Calculated properties

formula & case & method & remark & result \\
\hline
α-cristobalite SiO$_2$(101) with a single-silanol density of 4.9 nm⁻² & reaction O-AlMe(OiPr)* + OH → O-Al(OiPr)(CH2)* + H2O (hydrogen abstraction by a radical; following O-H* + AlMe2(OiPr) → O-AlMe(OiPr)* + CH4; the grafted Al is bonded to one O and one OH of the surface), simulation cell of area 1.63 nm² & rev-vdW-DF2//r²SCAN+rVV10 & not checked against measurements; no saddle was found & overall barrier (largest rise from any state to a later one, desorption included) 0.90 eV \\
beta-Si$_3$N$_4$ & interstitial Ta, total magnetic moment 3 μB for q = +2 and 2 μB for q = +1 & HISS & such barriers missed their lab check, and real ones can be far lower & Marcus capture barrier (electron capture at charge +2) 1.89 eV \\
gaseous GeMe3(SMe) & name: (methanethiolato)trimethylgermane & G0W0@ωB97X-D3(BJ)//ωB97X-D3(BJ) & - & binding energy of occupied level 7 (counted from the highest, with levels of like energy grouped) 14.9 eV; binding energy of occupied level 8 (counted from the highest, with levels of like energy grouped) 16.1 eV; binding energy of occupied level 9 (counted from the highest, with levels of like energy grouped) 20.0 eV \\
amorphous Ta2O5 with 4.7 OH per nm² & O atom (bonded to H and C; donating an H bond to O) of intact adsorbed acetic acid, coverage 0.79 per nm² & r²SCAN ΔSCF on r²SCAN+rVV10 geometries & not checked against measurements; one small patch, and a learned potential made the glass; the surface is metastable, as it has a lower form; at best metastable, as a reacted form is lower & core-level O 1s binding-energy shift (relative to O bonded to H and C in gaseous AcOH) -1.47 eV; initial-state part of the O 1s shift (relative to O bonded to H and C in gaseous AcOH) 0.26 eV; final-state (screening) part of the O 1s shift (relative to O bonded to H and C in gaseous AcOH) -1.73 eV \\
baddeleyite-type HfO$_2$ & pair made of an Al dopant on a Hf site and a W dopant on a Hf site, charge-state-specific ground-state geometry & hybrid DFT (HSE06) & the supercell may bias an open shell's anisotropy; not checked against measurements & lowest principal value of the elastic dipole (positive if it expands the crystal) (charge 0) -24.7 eV; middle principal value of the elastic dipole (positive if it expands the crystal) (charge 0) -12.2 eV; highest principal value of the elastic dipole (positive if it expands the crystal) (charge 0) -7.1 eV \\
amorphous oxide with a metal composition of In:Ga:Zn = 1:2:1 & O atom (bonded to 2 In, 1 Ga and 1 Zn; 2.90 Å from the defect) at an O vacancy (charge 0; the missing O was bonded to 1 In and 2 Zn; nearest metals Zn at 1.6 Å, In at 1.6 Å, Zn at 1.9 Å, Ga at 3.4 Å and Ga at 3.6 Å) & DFT (r2SCAN) & not checked against measurements; a learned potential made the glass; with the core hole its sign may differ & initial-state O 1s binding-energy shift (relative to its element's mean in the defect-free film) 0.03 eV; initial-state O 1s binding-energy shift (relative to the same atom without the defect) 0.01 eV \\
the aqueous equilibrium [Sc(H2O)7]³⁺ + Cl⁻ ⇌ [ScCl(H2O)5]²⁺ + 2 H2O & - & ωB97M-V/SMD//B3LYP-D4 with 12 explicit outer waters plus a DLPNO-CCSD(T) correction found without them & the same calculation in ωB97M-V/SMD missed its lab check; the method's mean absolute error on like measurements is 2.3 log units & log10 of the binding constant at 25 °C -0.4 \\
amorphous oxide of In and Ga in the atomic ratio 2:1 & O atom (neighbours In at 2.06 Å (which has 5 O), In at 2.15 Å (6 O), In at 2.28 Å (6 O), In at 2.42 Å (6 O)), pristine, quenched model 8, 1 eV broadening, energies calibrated against the measured ZnO peak & LAK with a full core hole on r²SCAN geometries & not checked against measurements; a learned potential made the glass & peak cross-section of the O K-edge absorption (1st of 3 peaks) 1.49 Mb; peak cross-section of the O K-edge absorption (2nd of 3 peaks) 0.60 Mb; peak cross-section of the O K-edge absorption (3rd of 3 peaks) 0.51 Mb \\
the gas-phase protolysis Ir(CH2CHCHCH2)Cp + HI → Ir(CH2CHCHCH2)I + CpH & - & ωB97X-D3(BJ) & - & reaction entropy at 298 K and 1 bar 47.3 J/(mol K); zero-point contribution to the reaction enthalpy 8.5 kJ/mol \\
a-Ga$_2$O$_3$ & Ga atom (bonded to 4 O; 3.95 Å from the defect) at interstitial H (charge -1; as a hydroxyl; nearest metals Ga at 2.4 Å, Ga at 2.4 Å, Ga at 2.5 Å, Ga at 3.0 Å and Ga at 3.2 Å) & HSE06 on r²SCAN geometries & such values missed their lab check; a learned potential made the glass; metals trap two of the electrons & quadrupole coupling C_Q of ⁷¹Ga 21.2 MHz \\
the reaction Mo(HBr)(NH2)Br* → Mo(NH2)Br* + HBr* on Mo/N-terminated β-Mo2N(001) & - & harmonic transition-state theory on rev-vdW-DF2 & this method missed its lab check on barriers & log10 of the forward rate constant in s⁻¹ (200 °C) 11.3; log10 of the forward rate constant in s⁻¹ (300 °C) 11.5; log10 of the forward rate constant in s⁻¹ (400 °C) 11.7 \\
entrance-channel complex of the gas-phase VCl$_4$ + CH$_3$OH → V(CH$_3$O)Cl$_3$ + HCl protolysis & spin multiplicity 2 & PBE0-D3(BJ)//ωB97X-D3(BJ) & not checked against measurements & enthalpy at 298 K relative to the separated reactants -43.8 kJ/mol \\